DFT results

crystal	space group	system	method	result
phosphorus(V) bromide	P4/nmm	-	r2SCAN+rVV10	net magnetization 0.0 μ_B/atom
tricalcium diphosphide	R-3c	(11-26) surface plane	r²SCAN	surface formation energy 0.8 J/m2
As2 Mn2 Mo1	C2/m	-	r2SCAN+rVV10	crystallographic density Dx 7.49 g/cm^3; cohesive energy per atom 4.15 eV/atom; DOS at EF 0.42 per eV per atom
Ba2OsO3N	Immm	-	r²SCAN	rigidity modulus 67 GPa; Young's modulus 173 GPa